DFT results

Calculations on InSe (space group No. 139) with r2SCAN+D3(BJ) yield an average volume per atom of 24.6 Å³/atom.
Calculations on Li2BaTe2 (space group No. 164) with WC (remark: doubtful) yield an electron band mass of 0.50 mₑ.